{"compound": "Ga3Al3N4Sb2", "space_group": "P3m1", "method": "MACE-MPA-0 (machine-learned potential)", "remark": "without LO-TO splitting", "top zone-centre optical mode [1/cm]": 664}
{"compound": "tetragonal Se5SnZn4", "space_group": "I4/mmm", "method": "vdW-DF-C09", "calculated VBM–CBM gap [eV]": 0.00}